DFT results

Mo$_{2}$C [No. 60], Sb replacing C, rich limits set by the pure elements or spontaneous vacancies, ignoring other compounds | r²SCAN (remark: not checked against measurements) | dissolution energy of Sb from bulk Sb (Mo-rich): 6.66 eV | dissolution energy of Sb from bulk Sb (C-rich): 7.17 eV
monoclinic HfO$_{2}$ [No. 14], Nb–Al complex ($\mathrm{Nb_{Hf}}$–$\mathrm{Al_{Hf}}$), in its lowest form at each charge | r²SCAN (remark: the pair may not be bound; the supercell may bias an open shell's anisotropy; not checked against measurements) | ∂E^f/∂ε$_{biax}$, (001) plane, tensile ε > 0, q = -2, E$_{F}$ = VBM: 99 meV/% | strain sensitivity of the charged-state formation energy at the VBM, q = -2, uniaxial tensile stress along [100], signed per unit tensile strain: -87 meV/%
alpha-quartz SiO2 [P3221], Pb on Si's site, charge -1, spin 1/2, about C1 symmetry, nucleus: O with 1 Si at 1.57 Å and 1 Pb at 2.11 Å, 2.11 Å from the atom with the most spin | HSE | isotropic part of the ¹⁷O hyperfine tensor: -66.4 MHz | ¹⁷O anisotropic HFCC A$_{aniso}$ (A∥ = A$_{iso}$ + 2A_aniso): -9.83 MHz | nuclear quadrupole coupling constant of ¹⁷O: -4.57 MHz | EFG asymmetry parameter η: 0.59 | Voronoi spin population of the atom: 0.060 electrons | s-orbital spin population in the atom's PAW sphere: 0.008 electrons
diamond cubic Si [Fd-3m], Ga on Si's site next to interstitial Cr, charge 0, spin 5/2, about C3v symmetry | r²SCAN on HSE06 geometries | total spin-up minus spin-down population of the Cr atoms: 3.74 electrons | total spin-up minus spin-down population of the Ga atoms: 0.07 electrons | total spin-up minus spin-down population of the Si atoms: 1.19 electrons
Sn-N cleavage by aqueous OH⁻ etchant on surface-oxidized Sn nitride (surface cluster model Sn(OH)$_{3}$-NHSn(OH)$_{3}$), 3 further explicit waters, etchant at 1 mol/L, hydrolysis | LC-ωPBE-D3(BJ)/SMD//B3LYP-D4 (remark: this method missed its lab check; the change with temperature is unreliable; the metal has fewer neighbors than in many solids, so may react far more easily than its film; the metal may hold too few waters; ωB97M-V's barriers on metals are below measured ones; forms with a further bridge, which can be much lower, were left out) | log10(k$_{Eyring}$/s⁻¹) per bond at 80 °C with 1 mol/L etchant: 3.1
single aluminum vacancy near the interface of fully strained Al$_{0.25}$Ga$_{0.75}$N on (0001)-oriented GaN, 3.5 Å into the Al0.25Ga0.75N from interface 2, the N face, (000-1), of GaN against Al0.25Ga0.75N, at a site bonded to 4 N | HSE (remark: one site in one model) | M$_{tot}$ (spin) for charge state -2: 1 Bohr magnetons | nearest N–N spacing across the vacancy for q = -2: 3.44 Å | largest local magnetic moment by Hirshfeld analysis, on N, charge state -2: 0.75 Bohr magnetons
cubic diamond (C), substitutional Ir atom, charge 0, spin 1/2, about C3v symmetry, nucleus: C with 3 C at 1.49 to 1.52 Å and 1 Ir at 1.84 Å, 1.84 Å from the atom with the most spin, mean of 3 alike | r²SCAN on HSE06 geometries | Voronoi spin population of the atom: 0.036 electrons
Si$_{0.5}$Ge$_{0.5}$(100)(2×1) surface with one chlorine atom bonded to each end of every dimer, I atom (in H2ISi; bonded to Si) of reacted SiH2I2 (split into ClH2ISi (with Cl from the slab, with no bond to the surface) and I (on Ge)), coverage 0.82 per nm² | PBEsol ΔSCF on r²SCAN+rVV10 geometries (remark: not checked against measurements; one random arrangement of the alloy; other products may be lower) | I 3d5/2 core-electron binding energy shift (ΔCEBE) relative to I bound to Si in an isolated SiH$_{2}$I$_{2}$ molecule: -0.95 eV
ZnInGaO4 [R3m], As on Ga's site, ordered model, neutral, 1e20 defects/cm³ | HSE06 (partly with r²SCAN force constants) + T-matrix and Boltzmann transport (remark: the same calculation in r2SCAN missed its lab check; the real, disordered material conducts heat much less well) | mean phonon-defect scattering rate τ⁻¹ at a frequency of 0.5 THz: 0.073 ns⁻¹ | mean phonon-defect scattering rate τ⁻¹ at a frequency of 1 THz: 1.6 ns⁻¹ | mean phonon-defect scattering rate τ⁻¹ at a frequency of 1.5 THz: 18 ns⁻¹
m-ZrO$_{2}$, N–Ga complex ($\mathrm{N_{O}}$–$\mathrm{Ga_{Zr}}$), charge +3, at a 3-fold site of O, C1 symmetry, local vibrational mode: the 2nd highest of 2, mainly a stretch of O-N | r²SCAN | fraction of the mode's kinetic energy localized on the defect's N atom: 0.61 | fractional contribution to the kinetic energy of the mode from one oxygen atom located 1.36 Å from the defect nitrogen: 0.29 | fractional contribution to the kinetic energy of the mode from one oxygen atom located 1.30 Å from the defect nitrogen: 0.06
zinc-blende GaAs [F-43m], Ga on As's site next to Si on As's site, charge +1, spin 1, about Cs symmetry, nucleus: Ga with 3 As at 2.43 to 2.46 Å and 1 Ga at 2.58 Å, 2.58 Å from the atom with the most spin | DD-PBE0 on HSE06 geometries (remark: the ground state is unsure) | Voronoi spin population of the atom: 0.131 electrons
pristine Cu(111) slab, band of the C-C stretch of CH bonded to two C (mixed with the C-C stretch of CH bonded to two C and Cu; bend of CH bonded to two C and Cu; one mode per cell) at the reacting site after the step RuCp2 → Ru(C5H5)* + C5H5*, 0.9 nm² cell | r²SCAN+rVV10 (remark: not checked against measurements; the product may have lower forms) | infrared band strength per cell for out-of-plane polarisation: 0.0 km/mol
pristine molybdenum (110) substrate, C atom (in C5H5; bonded to H and 2 C, and to 2 Mo of the surface; one of 4 alike) of the adsorbed product of the step CoCp2 → Co(C5H5)* + C5H5*, coverage 0.89 per nm² | r²SCAN ΔSCF on r²SCAN+rVV10 geometries (remark: its lab check passed, but had no case like this; the product may have lower forms) | BE(C 1s) relative to the Fermi edge with single-line experimental calibration: 284.27 eV
clean (10-10) surface of GaN, F atom (bonded to W, and to Ga of the surface; F-W 2.17 Å, F-surface Ga 1.92 Å) of intact adsorbed WF6, coverage 1.01 per nm² | r²SCAN on r²SCAN+rVV10 geometries (remark: partly dissociated, with a bond stretched by over 18%) | Bader charge on F in the ground state: -0.71 e | q$_{Bader}$(F) with the core hole (hole charge included): -0.02 e | gain in QTAIM electron population of the adsorbate due to the core hole (exaggerates the charge transfer): 0.23
gas-phase dissociative electron attachment e⁻ + Pd(OH)(dmap) → Pd(OH) + dmap⁻, dmap: 1-dimethylamino-2-propoxo | ωB97M-V//ωB97X-D3(BJ) (remark: not checked against measurements) | 0 K thermochemical threshold energy: 1.17 eV
amorphous indium-zinc oxide (1:2 In:Zn), Zn atom (bonded to 4 O; 2.53 Å from the defect) at interstitial H (charge -1; as a hydroxyl; nearest metals In at 2.4 Å, Zn at 2.5 Å, Zn at 2.5 Å, In at 2.6 Å and Zn at 3.4 Å) | r²SCAN (remark: not checked against measurements; a learned potential made the glass; it may ionize in a larger cell; metals trap two of the electrons, and in HSE06 such forms are almost never as stable as charge +1; without the cell's charged background, about 0.2 eV higher per unit of positive charge; with the core hole its sign may differ) | Zn 1s binding energy shift in the initial-state approximation, relative to the Zn mean in the pristine film: 0.57 eV | initial-state Zn 1s core-level binding energy shift relative to the same atom in the defect-free structure: 0.20 eV